Simulation summary

1. monoclinic hafnium oxide, F_O–F_i, charge +1, spin 1/2, on the O site with 3 Hf at a mean 2.08 Å, about C1 symmetry, nucleus: Hf with 7 O at 2.05 to 2.24 Å, 3.06 Å from the atom with the most spin: HSE06 (remark: a lower, rearranged state exists; the isotropic part lacks core polarization) smallest-magnitude principal value of the ¹⁷⁷Hf hyperfine tensor -6.15 MHz, hafnium-177 hyperfine interaction tensor eigenvalue with the middle absolute value -6.48 MHz, ¹⁷⁷Hf HFC principal value A_ii (greatest in magnitude) -6.89 MHz
2. ordered Hf0.5Zr0.5O2 (Pc), Va_O, polar orthorhombic phase, Hf and Zr in alternate (001) planes, charge +1, spin 1/2, on the O site with 1 Hf and 2 Zr at a mean 2.11 Å, about C1 symmetry, nucleus: Hf with 7 O at 2.04 to 2.27 Å, 6.48 Å from the atom with the most spin: HSE06 (remark: the isotropic part lacks core polarization) smallest-magnitude principal value of the ¹⁷⁷Hf hyperfine tensor 14.4 MHz, hafnium-177 hyperfine interaction tensor eigenvalue with the middle absolute value 14.8 MHz, ¹⁷⁷Hf HFC principal value A_ii (greatest in magnitude) 16.0 MHz